Computed values

compound & system & functional & remark & lower limit of log10 of the uptake rate on Cu(111) over that on SiO2 (250 °C) & lower limit of log10 of the uptake rate on Cu(111) over that on SiO2 (350 °C) & upper limit of log10 of the uptake rate on Cu(111) over that on SiO2 (250 °C) & upper limit of log10 of the uptake rate on Cu(111) over that on SiO2 (350 °C) \\
\hline
clean Cu(111) compared with amorphous SiO$_{2}$ with an OH density of 4.1 nm⁻² & initial uptake of tetrakis(dimethylamido)hafnium after the inhibitor benzotriazole (100 Pa; a layer with a one-molecule gap in each cell wherever it stays), precursor at 10 Pa & transition-state theory on optB88-vdW//r2SCAN+rVV10 (no better than guessing on published processes) & r2SCAN+rVV10 missed its lab check on sticking probabilities; first steps on ideal surfaces, not a film's selectivity; one patch of a glass that a learned potential made; the limits are for a further step that takes 1 s or no time; the slab has a lower form; this approach missed its lab check on selectivity; uptake on Cu(111) may be too high; uptake on SiO2 may be too low & -16.2 & -15.1 & -15.1 & -12.9 \\